Simulation summary

Compound; Space group; System; Theory; Result
ordered Mg0.25Hg0.75S; P3m1; [1-100]–[0001] shear strain: +2.25%; PBEsol0; calculated direct gap Eg,dir 1.556 eV
ZnBr3; C2; -; HSE06; "calculated direct gap Eg,dir 3.698 eV; mh* (harmonic average over directions) 2.726 m_e; Voigt–Reuss–Hill shear modulus 3.28 GPa; Young's modulus (Voigt–Reuss–Hill average) 7.77 GPa; ν_VRH 0.184; vL (polycrystal) 1.569 km s⁻¹"